{"compound": "In2Ga4AlP7", "space_group": "Imm2", "method": "PET-OMat-S+D3(BJ) (machine-learned potential)", "remark": "without LO-TO splitting", "highest zone-center phonon [cm⁻¹]": 448}
{"compound": "WS3", "space_group": "P-42_1m", "method": "DFT-LDA", "volume [Å³ per atom]": 28.4}